| Compound | Space group | System | Method | Remark | Result |
|---|---|---|---|---|---|
| (313̄)-oriented Hf₅O₂N₅ surface | C2/m, monoclinic | - | r2SCAN | - | surface energy 1.82 J/m2 |
| In₂CdF₄ | I4/mmm, tetragonal | - | a fit to the RPA's screening (on r²SCAN's bands) | - | inverse range of the screening 1.21 Å⁻¹ |
| Ra3Sc4O9 | R-3m | - | HSE06 | - | calculated least direct gap 5.21 eV; calculated band gap with spin-orbit coupling 4.99 eV |
| MnRuSn4 | I422 | - | r2SCAN | with spin-orbit coupling | energy above competing phases 41 meV/atom |
| ErNiGa2 | Cmcm | - | r2SCAN | - | volume 16.6 Å³/atom |
| TbCo2Ni3 | Cmmm | - | r2SCAN | 4f moments left out | net magnetic moment 0.76 μB/atom |
| Yb₄Ba₃O₉ | R3, rhombohedral | - | r2SCAN | the magnetic order is undecided | net magnetic moment 0.25 μB/atom |
| (101̄)-oriented monoclinic strontium zinc tungstate surface | - | - | r²SCAN+rVV10 | about 1.4 eV less on a face of like energy | semilocal electron affinity 3.11 eV; semilocal ionisation energy 6.50 eV |
| Ca11Cu4In9 | Cmmm | (021) surface | r²SCAN+rVV10 | - | surface energy 0.98 J/m2 |
| Sb₈S₃ | R3̄m, rhombohedral | - | r²SCAN+rVV10 | - | density 5.79 g/cm³; energy above competing phases 58 meV/atom; cohesive energy 2.94 eV/atom; states at Fermi level 0.05 per eV per atom |
| cubic indium digermanate | - | - | HSE06 with spin-orbit coupling where it matters, at 300 K | - | density-of-states mass of the electrons in HSE06 0.24 mₑ |
| cesium tetrafluoromanganate(II) | I4/mmm, tetragonal | - | r²SCAN+U | - | volume 19.8 Å³/atom |